4H-SiC, Zn_Si defect, 4H crystal, h site of the Si sublattice, uncharged defects, spin 2S = 2, n_def = 1×10²⁰ cm⁻³, mean over all directions
functional: PBEsol (partly with r²SCAN force constants) + T-matrix and Boltzmann transport
remark: the same calculation in r2SCAN missed its lab check; leaves out scattering by the defect's spin or reorientation; rough, as its electronic state depends on the k-points; sensitive to a small gap between the defect's levels
lattice thermal conductivity κL at 300 K in the mass-only approximation for defect scattering: 240 W m-1 K-1
lattice thermal conductivity κL at 300 K including only the force-constant perturbation of the defect: 224 W m-1 K-1